Computed values

formula	symmetry	system	theory	remark	E_form [eV/atom]	lab value
ordered FeTe0.5Se0.5S	Pm	1 + 1 superlattice	PBEsol	-	-0.44	-
AuAgSn2	Pmma	-	LAK	doubtful: it includes the strain energy of another functional's geometry	0.18	-
LaThAg4	P6/mmm	1 + 1 superlattice	PBEsol	-	-0.21	-
Nb2Mo2W2IrPt	P1	4 + 4 superlattice	r2SCAN	-	-0.19	-
TaW3	R-3m	-	WC	doubtful: it includes the strain energy of another functional's geometry	-0.08	-
half-Heusler HfPdSn	-	-	PBEsol	-	-0.77	-
AuSn2Sb2	Aea2	1 + 1 superlattice	PET-OMAD-S (machine-learned potential)	-	-0.01	-
PdIrCo4Pt2	P2/c	2 + 2 superlattice	PBE	doubtful: it includes the strain energy of another functional's geometry	0.06	-
ordered CsTaSe1.5S1.5	P3m1	1 + 1 superlattice	rSCAN	doubtful: it includes the strain energy of another functional's geometry	-1.26	-
SrNaIn2	Fm-3m	-	PET-OMat-S (machine-learned potential)	-	-0.27	-
Ga2AlBP4	Pm	-	RPBE	-	-0.30	-
MnCoPt2Pd2Ni2	Pmmm	1 + 1 superlattice	vdW-DF2	doubtful: it includes the strain energy of another functional's geometry	0.01	-
CuPt-ordered GaP0.5As0.5	-	-	WC	-	-0.35	-
RbLiS	P4/nmm	-	PBEsol	-	-1.23	-
gallium(II) sulfide (GaS)	-	2D sheet	PBE+D3(BJ)	-	-0.68	-
FeCoNi	I4mm	-	PBE	doubtful: it includes the strain energy of another functional's geometry	0.01	-
ordered NiSe0.5S0.5	P-6m2	1 + 1 superlattice	PBE	-	-0.24	-
ordered Sn0.5Ge0.5S0.25Se0.25Te0.5	Pm	4 + 4 superlattice	LDA	doubtful: it includes the strain energy of another functional's geometry	-0.21	-
Hf3Zr3AlSn	R-3	2 + 2 superlattice	PET-OMat-S (machine-learned potential)	-	-0.24	-
zinc-blende AlAs	F-43m	-	SevenNet-0 (machine-learned potential)	-	-0.50	formation enthalpy -116.3 kJ/mol (298.15 K)
ordered Hf0.25Zr0.25Ti0.5N	P2/m	2 + 2 superlattice	LDA	-	-2.12	-
CsCl-type LiAg	-	-	PBEsol	-	-0.18	-
CdHgZnS3	P3m1	-	PET-OMat-S (machine-learned potential)	-	-0.50	-
MgHgTe2	P3m1	-	PBEsol+D3(BJ)+SOC	doubtful: it includes the strain energy of another functional's geometry	-0.38	-